With r²SCAN, we obtain for W3Mo5N8 [No. 12] a computed band gap E_g of 0.00 eV.